First-principles data

When BaCuO2(O2) (space group P-1) is calculated with r²SCAN, the highest phonon frequency is 1182 cm-1, the mean phonon frequency is 332 cm-1, the Debye temperature of the mean phonon frequency is 636 K, the widest phonon gap is 440 cm-1, the zero point energy is 61.7 meV/atom and the isochoric specific heat at 298 K is 0.446 J/(g K). When Zn₃YN₃ (space group #194) is calculated with r²SCAN, the highest phonon frequency is 627 cm-1, the mean phonon frequency is 301 cm-1, the Debye temperature of the mean phonon frequency is 577 K, the widest phonon gap is 29 cm-1, the zero point energy is 55.9 meV/atom and the isochoric specific heat at 298 K is 0.436 J/(g K).